compound & space group & system & theory & remark & result \\
\hline
KZrF5 & Immm & (001) surface, 9.1 Å film & DFT-LDA & doubtful: it includes the strain energy of another functional's geometry & surface energy 0.23 J/m2 \\
Zn$_{3}$Se$_{2}$Te & P6$_{3}$mc & - & PET-OMat-S (machine-learned potential) & - & energy of formation -0.61 eV/atom \\
BaMgAg$_{2}$In$_{2}$ & C2/m & strontium on the barium site, 1 in 4 & r2SCAN meta-GGA & - & substitution energy 0.14 eV \\
Sc$_{3}$Zn$_{4}$Al$_{2}$(001) & C2/m & 14.5 Å film & HSE06 hybrid DFT & - & work function 3.75 eV \\
ordered Ba$_{2}$PdTe$_{0.75}$S$_{0.25}$ & C2/m & - & HSE06 hybrid DFT & - & computed band gap 0.85 eV \\
cubic lithium sulphide & - & neutral vacancy on the lithium sublattice, 48-atom cell & GGA-PBEsol & - & mean outward shift of the defect site's first shell of neighbours 0.121 Å; largest shift of a host atom 0.165 Å \\
Hf$_{2}$Ni & I4/mcm & - & PBEsol+DMFT & - & largest lasting moment of a d shell in the paramagnet 0.035 μB; largest instantaneous moment of a d shell 1.043 μB; mass enhancement of the quasiparticles 1.046 \\
NbMoS$_{3}$Se & Cm & bismuth on the selenium site (next to 3 Mo), 1 in 6 & rVV10 & - & substitution energy 1.77 eV \\
Na$_{3}$CrH$_{6}$ & R$\bar{3}$ & cadmium on the chromium site, 1 in 7 & optPBE-vdW & - & net spin moment of the cell 17 μB; largest spin moment on one atom 2.831 μB \\
CaPo & Fm-3m & - & GGA-PBEsol & - & bulk modulus 36 GPa \\
Rb$_{5}$CuSb$_{2}$ & R$\bar{3}$m & europium on the rubidium site (next to 8 Rb and 6 Sb), 1 in 20 & GGA-PBEsol & doubtful & net spin moment of the cell 7.75 μB; largest spin moment on one atom 7.058 μB \\
BaZnCl$_{4}$(001) & Pbcn & 3.4 Å film & HSE12 & - & ionization energy 8.53 eV \\
LaInO & P4/nmm & - & r2SCAN meta-GGA & - & density of states within about 0.4 eV of the Fermi level 0.407 states/eV per atom \\
WAl$_{5}$ & P6$_{3}$22 & lanthanum on the tungsten site, 25% La & HSE06 hybrid DFT & - & density of states within about 0.4 eV of the Fermi level 0.243 states/eV per atom \\
CaLaCuTe$_{3}$(001) & P2$_{1}$/m & 9.6 Å film & r2SCAN+rVV10 & - & electron affinity 3.67 eV \\
Ga3AlP3Sb & P3m1 & Ni substituting for Al (next to 3 P and 1 Sb), 1 in 6 & r2SCAN meta-GGA & doubtful: the moment doesn't fit the electron count, so bands are partly filled on this k-mesh & net spin moment of the cell 1.75 μB; largest spin moment on one atom 1.075 μB \\